compound; symmetry; system; theory; result
ordered ZnBe2Se0.5S2.5; P1; -; HSE06 with spin-orbit coupling where it matters, at 300 K; HSE06 density-of-states hole mass m_dh 0.77 m_e
Ga2TiS4; P3m1; -; hybrid DFT (HSE06); atomic volume 23.8 Å3/atom
Ni8GaSi15; F-43m; -; DFT (r2SCAN); net spin moment 0.00 μ_B/atom
Ti3VIr2O; Fd-3m; (211) surface; DFT (r2SCAN); surface energy γ 2.47 J/m^2
Ga4SnSb2Te; I-42m; -; r2SCAN+rVV10; "modulus of elasticity in shear 30 GPa; Young's modulus (Y) 76 GPa"
AgGaSe2; P-4m2; (113) surface; r2SCAN+rVV10; surface energy γ 0.49 J/m^2
ScMg17Ge9; I-4m2; (301)-oriented surface; DFT (r2SCAN); NH3 adsorption energy ΔE_ads in the molecular state from r2SCAN -1.21 eV
GaVO4; C2/m; -; hybrid DFT (HSE06); calculated minimum vertical gap between the valence and conduction bands 3.84 eV